| formula | symmetry | case | functional | result | experimental value |
|---|---|---|---|---|---|
| Cu<sub>2</sub>ZnHfSe<sub>4</sub> | I-42m, tetragonal | at 4 GPa | PET-OMat-S (machine-learned potential) | average volume per atom 22.2 Å3/atom | - |
| MgZn2Se3 | P3m1 | on the lattice of MgZn2S3 | HSE06@PBE | calculated band gap E<sub>g</sub> 3.24 eV | - |
| bismuth scandate | R3c, rhombohedral | - | mBJ | electron effective mass 0.71 m_0 | - |
| ScPb<sub>2</sub>NbO<sub>6</sub> | Amm2, orthorhombic | - | SevenNet-0+D3(BJ) (machine-learned potential) | E<sub>form</sub> -2.34 eV atom⁻¹ | - |
| MnZn | Pm-3m, cubic | - | WC | electronic density of states near the Fermi level (within about 0.2 eV) 0.493 states/eV per atom; avg. Fermi velocity v<sub>F</sub> 2.901 10⁵ m/s; degree of spin polarisation around E<sub>F</sub> -43.33 %; largest atomic spin magnetic moment 2.878 μ_B | Mn0.50Zn0.50 (alloy, β1, CsCl type, Pm-3m): ordered moment 3.4 μB (for Mn, canted, total Mn moment, neutron diffraction) |
| WTaCSi | R3m, rhombohedral | - | r²SCAN+rVV10 | electronic density of states near the Fermi level (within about 0.2 eV) 0.697 states/eV per atom; avg. Fermi velocity v<sub>F</sub> 4.325 10⁵ m/s | - |
| CdInGaSe4 | I-4 | - | DFT (PBEsol) | calculated band gap E<sub>g</sub> 1.04 eV | - |
| W2SSe3 | P-3m1 | P-3m1 order with 5% unlike pairs | GFN1-xTB (tight binding) | average volume per atom 18.4 Å3/atom | - |